Zr₄PtCu in Cmmm by EAM (force field) (remark: doubtful: it relaxed to a cell whose proportions differ from the given one's by over 8%) → volume 19.8 Å³/atom
In₃Ga₂P₃Sb₂ in R3m, under uniaxial strain of +3% in the [11̄00] direction, other dimensions fixed by HSE06 → energy relative to the unstrained cell 6.583 meV/atom, uniaxial stress, positive in tension 2.574 GPa